{"formula": "tetragonal H4MnTi", "sg": "P4/mmm", "xc": "r2SCAN", "largest atomic moment [μB]": 2.93, "magnetisation [T]": 0.00, "size of the spin polarisation at Fermi level [%]": 0.00, "lead of parallel spins over the best other order [meV per magnetic atom]": -90}
{"formula": "cubic FHfS", "sg": "P213", "xc": "r2SCAN", "transmittance of daylight through a film 10 nm thick [%]": 78, "plasmonic quality −ε1/ε2 at 633 nm": 0.00, "reflectance at 633 nm [%]": 13, "contrast of the reflectance between polarisations at 633 nm [points]": 0, "mean ε2 of the transitions between bands from 800 to 2500 nm": 16.7, "mean absorption of a small sphere in water from 700 to 1350 nm [μm² per μm³]": 20.0}
{"formula": "monoclinic Ge3P5", "sg": "C2/m", "xc": "HSE06", "theoretical least direct gap [eV]": 1.24, "density [g/cm³]": 2.89}
{"formula": "cubic Cd3Li2Te4", "sg": "P-43m", "xc": "at 0 K, r2SCAN+rVV10", "largest clamped Pockels coefficient r [pm/V]": 4.43, "clamped n³r in the best direction [pm/V]": 72.8, "largest clamped n³r over the permittivity along the field [pm/V]": 7.58}
{"formula": "rhombohedral InMoO3", "sg": "R3c", "xc": "r2SCAN+U", "remark": "the magnetic order is undecided", "net moment [μB per atom]": 0.60}
{"formula": "monoclinic CdCs2Hg2STe3", "sg": "C2/m", "xc": "r2SCAN", "volume [Å³ per atom]": 37.9}
{"formula": "hexagonal C3ScW2(10-10) slab", "sg": "P63/mmc", "xc": "PBEsol", "work function [eV]": 4.23}
{"formula": "Cd2TaNbO6", "sg": "P3", "xc": "HSE06", "theoretical band gap [eV]": 2.94}
{"formula": "orthorhombic Ag8Ba", "sg": "Imm2", "xc": "PBEsol", "shear modulus [GPa]": 22, "Young's modulus [GPa]": 59}
{"formula": "rhombohedral SeSn2Te", "sg": "R3m", "xc": "r2SCAN+rVV10", "shear modulus [GPa]": 21, "Young's modulus [GPa]": 53}
{"formula": "orthorhombic CaNbO6Ta", "sg": "Pna21", "xc": "r2SCAN", "volume [Å³ per atom]": 12.4}
{"formula": "TlGa13Te20", "sg": "R3", "xc": "HSE06", "theoretical band gap [eV]": 1.17}
{"formula": "monoclinic Bi7Ga2O11", "sg": "Cc", "xc": "r2SCAN+rVV10", "net moment [μB per atom]": 0.00}
{"formula": "BeSiS3", "sg": "Pmna", "xc": "r2SCAN", "volume [Å³ per atom]": 19.3}
{"formula": "langasite-type Fe3NbO14Si2Sr3", "xc": "r2SCAN+U", "density [g/cm³]": 4.33, "energy above competing phases [meV/atom]": 13}
{"formula": "orthorhombic As2BiCs5Si", "sg": "Pnma", "case": "temperature: 300", "xc": "Boltzmann equation in r2SCAN", "mean lattice thermal conductivity in r2SCAN at 300 K [W/(m K)]": 0.26, "lattice thermal conductivity in its worst direction at 300 K by the Boltzmann equation in r2SCAN [W/(m K)]": 0.22, "ratio of the best direction's lattice thermal conductivity to the worst's at 300 K by the Boltzmann equation in r2SCAN": 1.41, "mean width of the phonons, as a share of their frequency, at 300 K by the Boltzmann equation in r2SCAN [%]": 5.19, "share of the lattice thermal conductivity that is tunnelling between modes at 300 K by the Boltzmann equation in r2SCAN [%]": 42.30}